At the LDA level, corundum-type In2O3 shows an effective mass of electrons of 0.13 m₀. When In2O3 (cubic, Ia-3) is measured, the electron mass is 0.3 m_e.
At the PBEsol level, In3Al2As5 [Imm2] shows an effective mass of electrons of 0.04 m₀.
At the PBE+D3(BJ) level, In2ZnS4 [P6_3mc, no. 186] (remark: doubtful: the gap is so narrow that the bands may be inverted) shows an effective mass of electrons of 0.11 m₀.
According to MS2, MgGeSi2O6 [R3] has an effective mass of electrons of 1.19 m₀.
According to PBEsol, MoCrBiAgO8 [I-4, no. 82] has an effective mass of electrons of 1.65 m₀.
According to vdW-DF-cx, ordered Zr0.5Ti0.5Se0.5S2.5 [Pm, no. 6] (remark: doubtful) has an effective mass of electrons of 0.77 m₀.
According to PBE, AlInZnO4 [Imma, no. 74] has an effective mass of electrons of 0.24 m₀.
At the GLLB-SC level, BaNCSI [P2_1/m, no. 11] shows an effective mass of electrons of 1.25 m₀.
According to PBE, ordered Ga0.8Al0.2As [I-4, no. 82] has an effective mass of electrons of 0.04 m₀.
At the revPBE level, ordered Ga0.2Al0.8P0.6As0.4 [Imm2, no. 44] (remark: doubtful) shows an effective mass of electrons of 0.35 m₀.
At the r2SCAN level, ordered Si0.5Ge2.5N4 [R-3m, no. 166] shows an effective mass of electrons of 0.39 m₀.
At the PBE+D3(BJ) level, ordered GaTe0.375Se0.375S0.25 [Pm, no. 6] shows an effective mass of electrons of 0.12 m₀.